Simulation summary

With r²SCAN+rVV10, we obtain for a Mg atom (in C5H5Mg; bonded to 5 C, and to 3 O of the surface) of the adsorbed product of the step O-H* + MgCp2 → O-Mg(C5H5)* + CpH on hydroxylated wurtzite ZnO(10-10), with 3.0 terminal OH, 3.0 bridging OH and 3.0 H2O per nm² (coverage 0.75 per nm²) (remark: the product may have lower forms) a shortest bond length Mg-C of 2.36 Å, a longest bond length Mg-C of 2.50 Å, a shortest bond length Mg-O (to the surface) of 1.96 Å, a longest bond length Mg-O (to the surface) of 2.15 Å and a height above the adsorbate-free surface's top heavy atom of 0.4 Å.